{"compound": "single Fe adatom at a close-packed step of Cu(100)", "method": "transition-state theory on RPBE with r2SCAN+rVV10's prefactor", "remark": "the same calculation in r2SCAN+rVV10 missed its lab check on barriers", "rate per path of descending the step by a hop (25 °C) [s⁻¹]": 0.059, "rate per path of descending the step by a hop (100 °C) [s⁻¹]": 37, "rate per path of descending the step by a hop (250 °C) [s⁻¹]": 57000, "rate per path of descending the step by a hop (400 °C) [s⁻¹]": 3.3e+06}